- O2S2Sb3 (space group C2/m, No. 12): r²SCAN+rVV10 plasma frequency 2.84 eV, Fermi-surface rms average of v_F 4.93 ×10⁵ m/s, bulk resistivity × electron mean free path 32.7 ×10⁻¹⁶ Ω m², smallest principal plasma frequency 1.76 eV, maximum plasma frequency 4.08 eV, ρ × λ (best axis) 18.4 ×10⁻¹⁶ Ω m²